compound & space group & case & theory & remark & result \\
\hline
Cu$_{4}$Pd$_{3}$In$_{3}$Sn$_{2}$ & No. 8 & - & hybrid DFT (HSE06) & - & N(E) within ~0.4 eV of E$_{F}$ 0.312 states/eV per atom \\
Zr$_{2}$NiCu$_{3}$Si$_{4}$ & No. 115 & - & DFT (r2SCAN) & - & N(E) within ~0.4 eV of E$_{F}$ 0.233 states/eV per atom \\
Nb$_{3}$In & No. 223 & substitutional vanadium on the indium site, V doping level: 25% & optB88-vdW & - & N(E) within ~0.4 eV of E$_{F}$ 1.079 states/eV per atom \\
AgCd$_{2}$GaS$_{4}$(100) surface & No. 121 & d$_{slab}$ = 8.6 Å & hybrid DFT (HSE06) & - & ionization potential (IP) 6.86 eV \\
Pt9CuSn2 & P4/mmm & Ag substituting for Pt (site 4 of 4), 1 in 18 & rev-vdW-DF2 & - & N(E) within ~0.4 eV of E$_{F}$ 0.698 states/eV per atom \\
ZnGeSe & No. 156 & - & MACE-MPA-0 (machine-learned potential) & - & volume per atom 20.5 A^3/atom \\
Co$_{2}$NiAl$_{5}$ & No. 166 & substitutional mercury on the aluminum site (site 3 of 3), Hg doping level: 5% & PBEsol+DMFT & - & largest persistent d-electron local moment in the paramagnet 0.835 μB; largest instantaneous d-electron local moment 1.589 μB \\
TiTaW$_{6}$ & No. 123 & substitutional bismuth on the tantalum site, substitution level 1/4 & DFT (PBEsol) & - & N(E) within ~0.4 eV of E$_{F}$ 0.606 states/eV per atom \\
CaMgAgGa(110) surface & No. 216 & d$_{slab}$ = 4.9 Å & HSEsol & - & calculated electronic band gap 0.00 eV \\
Cu3BiO4 & Pm-3n & - & hybrid DFT (HSE06) & - & N(E) within ~0.4 eV of E$_{F}$ 0.308 states/eV per atom \\
Pt2SnBi & P-6m2 & neutral N interstitial, 32-atom cell & DFT (PBEsol) & - & N(E) within ~0.4 eV of E$_{F}$ 0.411 states/eV per atom \\
TaRuSi & No. 62 & neutral ruthenium on the tantalum site, calculated in a cell of 24 atoms & DFT (r2SCAN) & - & avg. 1NN radial relaxation around the defect (+ outward, − inward) -0.028 Å; maximum atomic displacement in the host lattice 0.133 Å \\
Ca$_{3}$YHf$_{2}$As$_{6}$ & No. 12 & neutral hafnium monovacancy, 36 atoms per supercell, pure elements as reference & r2SCAN+D3(BJ)+SOC & doubtful: it includes the strain energy of another functional's geometry & formation energy 7.01 eV \\
Li2VGeO5 & P4/nmm & Pb substituting for Ge, 1 in 4 & DFT (r2SCAN) & - & total magnetic moment per cell 2 μB; maximum atom-resolved spin moment 0.417 μB \\
La$_{2}$TiIr$_{4}$Ge$_{3}$ & No. 115 & neutral hydrogen in an interstitial position, 30 atoms per supercell, pure elements as reference & DFT (r2SCAN) & - & formation energy -0.19 eV \\
K$_{2}$HgSeTe(010) surface & No. 11 & d$_{slab}$ = 9.1 Å & r2SCAN+D3(BJ)-ATM & - & ionization potential (IP) 4.76 eV \\